First-principles data

compound; symmetry; case; theory; remark; result
B1 MgO; -; Na–H complex (Na(Mg)–Hᵢ), charge 0, Cs symmetry, local vibrational mode: the 3rd highest of 3, a bend or wag of H across its bond to O; PBEsol at r²SCAN's lattice; -; harmonic frequency ω 929 cm⁻¹
tetragonal SrTiO₃; -; Ag replacing Ti, charge 0, spin 1/2, about C1 symmetry, nucleus: Ag with 6 O at 1.97 to 2.11 Å, part of the defect and with the most spin; PBEsol on HSE06 geometries; "transition-metal guests' couplings missed their lab check; this charge is never the stable one; some of the distortion may be the host's own; the orbital term is left out, and may be large"; anisotropic ¹⁰⁷Ag hyperfine constant b (A∥ = a + 2b) -23.6 MHz
wurtzite ZnO; P63mc; Cu on Zn's site next to Si on Zn's site, charge +2, spin 1/2, about C1 symmetry; r²SCAN on HSE06 geometries; -; "total spin population on the Cu atoms 0.65 electrons; total spin population on the O atoms 0.32 electrons; total spin population on the Si atoms 0.00 electrons; total spin population on the Zn atoms 0.03 electrons"
Y,V-codoped polar orthorhombic HfO₂ (Pca2₁) with 9.38% Y and 9.38% V on the cation sites; -; fully relaxed at zero stress, one Hf₂₆Y₃V₃O₆₄ special quasirandom structure, uniform switching path that exchanges the polar and spacer layers; HSE06 on r²SCAN+rVV10 geometries; "not checked against measurements; may be too low, as this method's own top may lie elsewhere; another path to the same state is lower"; polarization switching barrier 21.0 meV per formula unit
reaction 9/13 ZrAl3(s) + Al(CH3)3(g) → 10/13 Al4C3(s) + 9/13 ZrC(s) + 9/2 H2(g); -; -; optB88-vdW//rev-vdW-DF2; this method missed its lab check, putting depositions too far uphill; "electronic energy of reaction -0.24 eV; reaction free energy at 200 °C with each gas at 1 bar -2.43 eV; reaction free energy at 300 °C with each gas at 1 bar -2.71 eV; reaction free energy at 400 °C with each gas at 1 bar -3.01 eV"
glassy GeSe₂; -; reaction Ge-Se + HF → Ge-F + H-Se of one molecule with one Ge-Se bond, one site chosen for a low-lying TS, d(Ge–Se) = 2.44 Å, ∠Ge–Se–Ge = 94°, 2 Se on the attacked Ge, 2 Ge on the leaving Se; rev-vdW-DF2 on r²SCAN+rVV10 geometries; "the same calculation in r2SCAN+rVV10 missed its lab check on reaction energies; a learned potential made the glass; the attacked bond doesn't fully break"; ΔEr with respect to the isolated gas molecule and the empty glass host (exothermic if < 0) 0.17 eV
adsorbate-free Cu₂O(111); -; recoil ejection of Cu from the surface, individual trajectory of copper recoiling perpendicularly outward from 1.23 Å below the slab's highest atom, initial kinetic energy 4.418 eV, 1 Cu–O bond to the surface, 0 K, 1.24 nm² cell; r²SCAN molecular dynamics; may be off, as the trajectory didn't conserve energy well; "atomic-sphere magnetic moment of the Cu at t = 138.57 fs 0.22 μ_B; atomic-sphere magnetic moment of the Cu at t = 174.57 fs 0.27 μ_B; atomic-sphere magnetic moment of the Cu at t = 219.57 fs 0.33 μ_B"
Langmuir–Hinshelwood step CH₃OH* + O* → CH₃O* + OH* on the (101̄5) surface of Ru precovered with 8.9 O per nm²; -; 1.35 nm² of surface per periodic cell; harmonic transition-state theory on rev-vdW-DF2; "this method missed its lab check on clean surfaces' barriers; the layer rearranges into a higher form than its reference, and a lower one may exist; the search may have missed a lower arrangement of the layer"; lg(k_rev/s⁻¹) at 300 °C, site-normalised, unit coverages 10.0
non-crystalline In-Zn oxide of metal composition In:Zn = 5:1; -; In atom (bonded to 5 O at 2.07 to 2.28 Å) (the higher in coupling of 2 such), defect-free quenched configuration #6; r2SCAN meta-GGA; "such values missed their lab check, which had only other elements; a learned potential made the glass"; "¹¹⁵In quadrupolar coupling constant C_Q -125 MHz; ηQ 0.59"
dissociation of adsorbed SiHI₂ into adsorbed SiI₂ and H on the N-covered, Si-terminated Mo₃Si(110) surface (14.8 N nm⁻²); -; 1.35 nm² of surface per periodic cell; harmonic transition-state theory on RPBE//rev-vdW-DF2; "the surface itself rearranges; the layer rearranges into a lower form than its reference; the layer has a lower arrangement that the search missed; counts from the reactant's rearranged layer; the top may be too high, as its layer is in a higher form than the reactant's; may include a further rebuilding of the surface"; "log10 kf(200 °C) in s⁻¹ 2.0; log10 kf(300 °C) in s⁻¹ 4.0; log10 kf(400 °C) in s⁻¹ 5.4"
Cu; Fm3̄m, No. 225; freestanding 3.1-nm-thick (111)-oriented thin film, 15-atomic-layer slab, ordered O adsorption on the top side at a coverage of 9 × 10¹⁴ atoms/cm², conduction along [12̄1] at 300 K; PBEsol on rescaled r²SCAN geometries; "not checked against measurements; functionals differ widely on its moments"; "G_ball/W 37.2 G₀/nm; ballistic conductance normalised to cross-sectional area 0.933 ×10¹⁵ S/m²; ballistic conductance per area normalized to the bulk value 0.820; conductivity relative to bulk at the same constant relaxation time 0.635; fraction of the adsorbate-free film's ballistic conductance along the same lattice direction 0.852"
monoclinic ZrO2; P21/c; C on O's site next to Mg on Zr's site, charge 0, spin 1, on the O site with 3 Zr at a mean 2.09 Å, about C1 symmetry, nucleus: O with 1 C at 1.32 Å, 1 Mg at 2.16 Å and 2 Zr at 2.21 to 2.75 Å, 1.32 Å from the atom with the most spin; PBEsol on HSE06 geometries; -; "¹⁷O isotropic hyperfine coupling constant -4.04 MHz; anisotropic ¹⁷O hyperfine coupling constant b (A∥ = a + 2b) 11.8 MHz; eQV_zz/h at the ¹⁷O nucleus -4.90 MHz; integrated spin magnetization in the atom's Voronoi volume 0.287 electrons"
Ni3Sn4; C2/m; Ni3Sn4-type structure, axes b < c < a, β = 105°, in shear on (100) along [010], other stresses relaxed; RPBE; not checked against measurements; engineering shear strain at peak shear stress 23.3 %
Ir; Fm-3m; kink in the step along [1-10] on the (110) surface, unreconstructed, from the vicinal (15 17 -3) surface with kinks 8.1 Å apart and terraces 10.2 Å wide, for the Ir atom with 10 neighbours within 3.25 Å; DFT (PBEsol); -; "outward displacement from the bulk position normal to the vicinal surface 0.03 angstrom; mean signed deviation of bond lengths from their bulk values -0.4 %; centre of the occupied d band (εd − EF) -3.43 eV"
aqueous silicon–hydrogen bond oxidation in the Si(SiH₃)F₂–H cluster model of Si with H₂SO₅ as the oxidizer; -; extra explicit H2O: 3, etchant: 1 M and preassociated, oxidation: multistep; PBE0-D3(BJ)/SMD//B3LYP-D4; "this method missed its lab check; in ωB97M-V/SMD it lies below a neighboring minimum, so is no barrier from that side"; activation free energy ΔG‡ from the isolated reactants to TS1 at 25 °C (H transfer with formation of the Si-O bond) 51.8 kJ/mol
Co; P6₃/mmc, No. 194; freestanding 1.19-nm-thick (0001)-oriented thin film, slab of 6 atomic layers, ordered N adlayer (9.6 atoms/nm²) on the top surface; DFT (PBEsol); not checked against measurements; adsorption energy per N atom relative to ½ N₂ (negative = bound, no ZPE) -0.33 eV